First-principles data

formula & space group & system & theory & remark & result \\
\hline
amorphous In-Ga-Zn oxide (In:Ga:Zn = 1:3:2) & - & Ga atom (bonded to 4 O; 3.41 Å from the defect) at an O vacancy holding one H (charge -1; as H on metal; the missing O was bonded to 3 Ga; nearest metals Ga at 1.6 Å, Ga at 1.8 Å, Ga at 2.1 Å, Ga at 3.4 Å and Ga at 3.6 Å) & r2SCAN meta-GGA & such values missed their lab check; a learned potential made the glass; metals trap two of the electrons, and in HSE06 such forms are almost never as stable as charge +1 & C_Q (e²qQ/h) of ⁷¹Ga 32.3 MHz; asymmetry ηQ of the quadrupole coupling tensor 0.29 \\
amorphous hydrogenated silicon carbide (a-SiC:H) containing 42 at.% hydrogen (Si40C44H60 model) & - & reaction Si-H + H2O → Si-OH + H2 of one molecule with one Si-H bond, one representative site, reacting bond 1.48 Å, attacked Si coordinated by H (1.48 Å) and 3 C (1.92, 1.93, 2.03 Å), leaving H by 1 Si & rev-vdW-DF2 on r2SCAN+rVV10 geometries & the same calculation in r2SCAN+rVV10 missed its lab check on reaction energies; the glass is a bond-switching model & ΔE_rxn (vs. free molecule + empty glass, by-product removed to the gas phase, negative = favourable) -0.59 eV \\
BaSb3 & C2/m & DFT structure at the r2SCAN level, a axis longest and c shortest & HSE06 + Boltzmann transport with a constant mean free path & the same calculation in r2SCAN missed its lab check; without dispersion, so weakly bound layers or chains may lie too far apart; its Fermi surface is small, so slight doping could change this greatly; the mean Hall coefficient's sign depends on the scattering that is assumed; so anisotropic that a polycrystal's value can lie far from the mean & ordinary RH at 295 K (low-field limit, directional average, negative if electron-like) -32.3 ×10⁻¹⁰ m³/C \\
low-density a-InGaZnO4 (5.24 g/cm³) with interstitial H & - & charge state -1, H bonded to Zn (1.79 Å) and In (1.86 Å), closest O 2.60 Å away from H & r2SCAN meta-GGA & a learned potential made the glass; this method's wavenumbers just missed their lab check & highest H vibrational frequency in the harmonic approximation 1457 1/cm; Bader charge on H -0.46 e \\